formula  functional  axial zero-field splitting (ZFS) constant D [MHz]  non-axial zero-field splitting parameter E [MHz]  isotropic hyperfine coupling of ¹³C at C1 [MHz]
NV⁻ in 3C-SiC with side C and back Ge+Ge at (+0.5, +0.5, 0)% strain  VASP (PBE)  1380  576  48.4